First-principles data

We ran r2SCAN+rVV10 on the Re_6 cluster on a 1T-PtSe2 monolayer (remark: this method missed its lab check; reactions weren't searched for, so a lower one may exist) and found that its energy of a surface-bond-breaking form relative to the ground-state intact form is -8.36 eV.